Relaxed structures from a DFT study of the aqueous oxidation of the In-Sb bond of InCl2(H2O)-SbH2 (a cluster model of InSb) by H2O2; 3 further explicit waters, multistep oxidation

They can include metastable forms and fragments. Learned potentials proposed many of the starting structures.

An intermediate (2 Cl, 12 H, 1 In, 6 O and 1 Sb atoms, singlet), relaxed in B3LYP-D4 in a continuum of water:
22
pbc="F F F"
O -0.028 1.709 -0.408
In -1.427 -0.07 -0.626
Cl -1.981 0.599 -2.951
Cl -3.239 -1.739 -0.231
Sb 0.792 -1.878 -1.057
O 2.541 1.252 -0.646
O 2.37 -1.27 -0.099
O 1.512 -0.383 2.18
O -1.03 -0.098 1.623
O -2.88 1.613 0.061
H 0.963 1.541 -0.542
H -0.26 2.442 -1
H 1.364 -2.128 -2.638
H 0.62 -3.49 -0.546
H 2.548 0.245 -0.467
H 2.857 1.359 -1.555
H 1.893 -0.777 1.317
H 1.661 -1.052 2.864
H -0.052 -0.224 1.863
H -1.505 -0.829 2.05
H -2.918 1.688 1.03
H -3.801 1.49 -0.224

An intermediate (2 Cl, 12 H, 1 In, 6 O and 1 Sb atoms, singlet), relaxed in B3LYP-D4 in a continuum of water:
22
pbc="F F F"
O 0.277 1.342 -1.11
In -1.147 -0.434 -0.663
Cl -1.788 -0.239 -3.038
Cl -2.627 -2.336 -0.066
Sb 1.315 -2.24 -1.437
O -1.898 1.461 2.431
O 3.044 -1.498 -0.704
O 2.091 0.683 0.75
O -0.276 -0.297 1.275
O -2.672 1.149 -0.087
H 1.076 1.272 -0.521
H 0.61 1.341 -2.022
H 1.903 -2.482 -3.019
H 1.57 -3.841 -0.909
H -1.203 0.803 2.137
H -1.416 2.276 2.638
H 2.826 -0.71 -0.157
H 2.471 1.251 1.437
H 1.25 0.282 1.127
H -0.301 -1.167 1.701
H -2.611 1.957 -0.623
H -2.492 1.427 0.859

An intermediate (2 Cl, 12 H, 1 In, 6 O and 1 Sb atoms, singlet), relaxed in B3LYP-D4 in a continuum of water:
22
pbc="F F F"
O 0.295 -2.669 -1.036
In 0.308 1.722 1.122
Cl -1.955 2.795 0.987
Cl 1.762 3.699 1.119
Sb 0.487 -0.634 2.596
O 0.444 1.093 -0.986
O 0.504 2.105 -2.014
O -1.27 -0.649 -1.409
O 2.347 -0.891 -0.818
O -2.882 -0.304 0.616
H 1.126 -2.128 -0.961
H 0.419 -3.23 -1.817
H 0.678 0.257 4.055
H 2.192 -0.668 2.361
H -0.557 0.138 -1.281
H -0.382 2.511 -1.98
H -0.732 -1.509 -1.285
H -1.917 -0.569 -0.631
H 1.771 -0.1 -0.945
H 2.611 -0.848 0.115
H -2.747 0.646 0.811
H -2.502 -0.765 1.382

An intermediate (2 Cl, 12 H, 1 In, 6 O and 1 Sb atoms, singlet), relaxed in B3LYP-D4 in a continuum of water:
22
pbc="F F F"
O -0.319 1.958 0.648
In -0.089 -2.213 -0.813
Cl -1.742 -2.233 1.041
Cl 0.705 -4.542 -0.76
Sb -0.274 -0.743 -3.168
O 2.708 -0.925 -0.108
O 1.58 -1.484 0.584
O 1.03 0.311 2.319
O -2.739 0.769 0.318
O 1.715 1.333 -1.09
H 0.495 0.967 1.8
H -1.229 1.582 0.511
H -1.305 0.381 -2.38
H -1.627 -1.705 -3.624
H 2.338 -0.078 -0.51
H -0.446 2.891 0.878
H 0.44 -0.015 3.016
H 1.345 -0.793 1.312
H -3.379 1.056 0.987
H -2.538 -0.161 0.549
H 0.962 1.602 -0.51
H 2.37 2.043 -1

An intermediate (2 Cl, 12 H, 1 In, 6 O and 1 Sb atoms, singlet), relaxed in B3LYP-D4 in a continuum of water:
22
pbc="F F F"
O -0.518 2.171 -2.096
In -1.33 -0.151 0.798
Cl -2.911 -0.373 2.656
Cl 0.348 1.407 1.883
Sb -1.177 -1.58 -1.587
O 1.107 -1.46 2.951
O 0.343 -1.864 1.799
O 1.752 0.926 -0.953
O -2.32 1.767 -0.142
O 2.115 -1.748 -0.159
H -0.799 1.666 -2.875
H 0.291 1.71 -1.777
H -1.232 -3.067 -0.725
H -2.896 -1.551 -1.693
H 1.058 -0.479 2.891
H 1.035 -1.88 1.063
H 2.577 1.377 -1.192
H 1.545 1.237 -0.049
H -1.697 2.009 -0.886
H -2.365 2.544 0.438
H 2.046 -0.825 -0.498
H 3.028 -1.836 0.153

The products' complex (2 Cl, 12 H, 1 In, 6 O and 1 Sb atoms, singlet), relaxed in B3LYP-D4 in a continuum of water:
22
pbc="F F F"
O 1.23 -2.601 -0.137
In 0.683 0.887 0.749
Cl -0.486 1.766 2.755
Cl 2.797 2.15 1.053
Sb -3.131 0.261 0.711
O 1.39 -0.096 -1.013
O -1.169 -0.289 0.291
O -0.111 1.116 -2.833
O -0.323 2.49 -0.557
O 1.355 -0.954 1.96
H 2.019 -3.121 -0.351
H 1.338 -1.728 -0.617
H -3.209 -0.719 2.124
H -3.735 -1.036 -0.249
H 2.316 0.143 -1.17
H -1.025 -1.249 0.321
H -0.883 0.565 -3.035
H 0.477 0.547 -2.251
H -0.381 2.095 -1.474
H -1.239 2.68 -0.289
H 0.753 -1.182 2.688
H 1.334 -1.725 1.325

A reactant or product on its own (2 Cl, 4 H, 1 In, 2 O and 1 Sb atoms, singlet), relaxed in B3LYP-D4 in a continuum of water:
10
pbc="F F F"
O -0.757 -0.055 1.47
In -0.788 -0.896 -0.606
Cl -2.02 -2.919 -0.283
Cl -2.072 0.705 -1.845
O 1.198 -1.03 -0.916
Sb 2.502 0.492 -0.644
H 0.028 0.512 1.596
H -1.526 0.49 1.716
H 1.53 1.711 -1.395
H 1.905 0.99 0.907
